Calculated properties

HSE06 run on IrSn₂, (311) slab, about 8 Å thick, with Pb for the outermost Sn finished: WF = 4.31 eV
SCAN run on monoclinic Ca₂InLaSe₄ (space group P2/m) finished: atomic volume = 28.5 Å³/atom